## hexagonal La2Au3Zn6 (space group P-62m)
r²SCAN results
electronic density of states N(EF) with SO coupling: 0.43 per eV per atom

## La2TiPt3Si4 (space group P-4m2)
r²SCAN results
electronic density of states N(EF) with SO coupling: 0.41 per eV per atom
E_coh with spin-orbit coupling: 5.76 eV per atom